{"compound": "Mo2ReS3Se3", "space_group": "Cm", "system": "sheet, 2 layers", "method": "PBE+D3(BJ)", "remark": "doubtful: the cell may not be fully relaxed", "average distance from each atom to its closest neighbor [Å]": 2.436}
{"compound": "vacancy-ordered double perovskite Cs2SnCl6 (110)", "space_group": "Fm-3m", "system": "14.6 Å thin film", "method": "DFT-r2SCAN", "average distance from each atom to its closest neighbor [Å]": 2.711, "film thickness measured between the outermost atomic centers [Å]": 14.47, "minimum atomic pair distance r_min [Å]": 2.425}
{"compound": "SrSi2", "space_group": "P-3m1", "system": "(11-20) surface, 7.9 Å film", "method": "DFT-PBEsol", "average distance from each atom to its closest neighbor [Å]": 2.689, "film thickness measured between the outermost atomic centers [Å]": 6.404, "minimum atomic pair distance r_min [Å]": 2.347}
{"compound": "MoW2Se3Te3", "system": "2D form", "method": "DFT-PBEsol", "average distance from each atom to its closest neighbor [Å]": 2.586, "vertical distance between the top and bottom atoms [Å]": 3.480, "a-axis length [Å]": 5.857, "mean interatomic distance between tungsten and its 6 nearest neighbouring atoms [Å]": 2.618, "mean interatomic distance between molybdenum and its 6 nearest neighbouring atoms [Å]": 2.615}
{"compound": "Bi4Se5Te", "space_group": "C2/m", "system": "2D form, 1 ML", "method": "PBE+D3(BJ)", "average distance from each atom to its closest neighbor [Å]": 2.913, "vertical distance between the top and bottom atoms [Å]": 7.315, "a-axis length [Å]": 4.158, "unit-cell edge length b [Å]": 7.196}
{"compound": "MoSi2-type FeAl2 (110)", "space_group": "I4/mmm", "system": "8.4 Å thin film", "method": "DFT-PBEsol", "remark": "doubtful", "average distance from each atom to its closest neighbor [Å]": 2.444, "film thickness measured between the outermost atomic centers [Å]": 6.410, "minimum atomic pair distance r_min [Å]": 2.413}
{"compound": "BiSbSeTe2", "space_group": "P21/m", "system": "2D form, 1 ML", "method": "r2SCAN+D3(BJ)", "average distance from each atom to its closest neighbor [Å]": 2.963, "vertical distance between the top and bottom atoms [Å]": 7.167, "a-axis length [Å]": 4.234, "unit-cell edge length b [Å]": 7.352}
{"compound": "wurtzite BN (11-20)", "system": "7.7 Å thin film", "method": "DFT (LDA)", "average distance from each atom to its closest neighbor [Å]": 1.486, "film thickness measured between the outermost atomic centers [Å]": 6.222, "minimum atomic pair distance r_min [Å]": 1.404}